lone Al atom adsorbed on Rh(111) with both in-plane lattice constants expanded by 1.5% / RPBE (remark: the same calculation in r2SCAN+rVV10 missed its lab check on metal adatoms) / adsorption energy from the free atom (negative if bound) -4.041 eV
a single Cu adatom on two layers of pseudomorphic Ag on Pt(111) / RPBE (remark: the same calculation in r2SCAN+rVV10 missed its lab check on metal adatoms; the added element's arrangement is assumed) / adsorption energy from the free atom (negative if bound) -1.980 eV